Calculated properties

magnesium yttrium hafnium oxide MgY2HfO6 (space group P21/c, no. 14), (0 1 0) slab, 5.7 Å film by DFT (r2SCAN) -> surface energy per unit area 1.5 J/m^2
Cl1 H1 Li2 O1 (space group P4mm, no. 99) by r2SCAN+D3(BJ) -> calculated lowest direct bandgap 6.261 eV
strontium manganese fluoride SrMnF6 (space group R-3m, no. 166), (11-20) slab, 7.1 Å film by PBEsol+DMFT -> maximum dynamically screened moment of a d shell in the paramagnetic state 2.949 μ_B, maximum instantaneous local moment of a d shell 3.102 μ_B
Al6P2AsSb3 (space group P3m1), Sn substituting for Sb (site 1 of 3), 1 in 12 by rSCAN (remark: doubtful: the moment doesn't fit the electron count, so bands are partly filled on this k-mesh) -> net magnetic moment of the simulation cell (spin only) 0.555 μ_B, largest on-site spin moment 0.169 μ_B
Sr2Cu (space group I4/mcm) by PBEsol+D3(BJ) -> density of electronic states g(E) within roughly 0.2 eV on either side of the Fermi level 0.847 states/eV per atom
magnesium orthotitanate (space group P4122, no. 91), bismuth substitutional on titanium, 1 in 4 by DFT (r2SCAN) -> unit-cell parameter a 6.060 Å, c lattice constant 8.531 Å, average nearest-neighbor distance at the 6-coordinate dopant site 2.204 Å, volume change per atom 4.589 %
InB4P5 (space group Cm), neutral P vacancy (next to 3 B), 30-atom cell, from the pure elements by DFT-PBEsol -> E_form 1.6 eV
potassium sodium indium phosphide K2NaInP2 (space group C2/c, no. 15), selenium substitutional on phosphorus, 1 in 8 by MACE-MPA-0 (machine-learned potential) -> ΔE_sub -1.3 eV
strontium copper bismuth selenide SrCuBiSe3 (space group P21/m, no. 11) by hybrid DFT (HSE06) -> cell volume per atom 27 A^3/atom
silica (space group P1, no. 1), bromine substitutional on oxygen (site 3 of 8), 1 in 32 by DFT-PBEsol -> average nearest-neighbor distance at the 2-coordinate dopant site 2.624 Å, volume change per atom 0.422 %
zirconium tin selenide ZrSnSe4 (space group Imm2, no. 44), nanosheet, 1 layer by DFT (LDA) (remark: doubtful) -> conduction band minimum below the vacuum level 5.2 eV
In2 N3 O6 Tl1 (space group C2, no. 5) by DFT (r2SCAN) (remark: doubtful: the cell and its end members may not have kept one structure) -> mixing energy relative to TlNO2 and InNO2 in the P3121 structure -1.005 meV atom⁻¹
Pt3AgGa2 intermetallic (space group P4/mmm, no. 123), (1 1 0) slab, 4.0 Å film by DFT-PBEsol -> surface energy per unit area 1.4 J/m^2
Ru3Pt2Ag (space group Cm), (010) surface, 4.1 Å film by mBEEF -> density of electronic states g(E) within roughly 0.2 eV on either side of the Fermi level 1.422 states/eV per atom
yttrium zirconium selenide YZrSe3 (space group P21/m, no. 11) by v2-sregTM -> density of electronic states g(E) within roughly 0.2 eV on either side of the Fermi level 0.588 states/eV per atom
Ti5Rh4Pt intermetallic (space group P4/mmm, no. 123), (1 1 0) slab, 8.2 Å film by DFT (LDA) (remark: doubtful: it includes the strain energy of another functional's geometry) -> surface energy per unit area 2.5 J/m^2
strontium cadmium arsenide Sr2CdAs2 (space group Cmc21, no. 36), tin substitutional on arsenic (6-fold site), 1 in 12 by PBEsol+D3 (remark: doubtful: the moment doesn't fit the electron count, so bands are partly filled on this k-mesh) -> net magnetic moment of the simulation cell (spin only) 0.667 μ_B, largest on-site spin moment 0.304 μ_B
γ-lead tetragermanate, neutral lead on the germanium site (site 2 of 3), 28-atom cell, from the pure elements by DFT-PBEsol -> E_form 3.3 eV
Co3Pd (space group Pm-3m), (111) surface, 4.1 Å film by v2-sregTM -> density of electronic states g(E) within roughly 0.2 eV on either side of the Fermi level 0.995 states/eV per atom, near-E_F spin polarization -70.07 %, largest on-site spin moment 1.914 μ_B
Fr2AgBiCl6 (space group Fm-3m), neutral Cl vacancy, 30-atom cell by DFT (r2SCAN) -> net magnetic moment of the simulation cell (spin only) 1 μ_B, largest on-site spin moment 0.349 μ_B
Hf1 Ir3 Ru3 Sc3 Zr2 (space group Imm2, no. 44) by MS-B86bl -> enthalpy of formation -0.9 eV per atom
Co2AgCu intermetallic (space group I4/mmm, no. 139), (1 0 0) slab, 8.9 Å film by hybrid DFT (HSE06) -> calculated band gap E_g 0.0 eV
Ge2 Pd3 Pt3 Si1 (space group P-6, no. 174), gallium substitutional on silicon, 16.7% Ga by DFT (r2SCAN) -> density of electronic states g(E) within roughly 0.4 eV on either side of the Fermi level 0.219 states/eV per atom
VMo8 (space group I4/mmm), neutral Mo vacancy (next to 6 Mo and 2 V), 27-atom cell, Mo-rich by DFT (r2SCAN) -> E_form 3.7 eV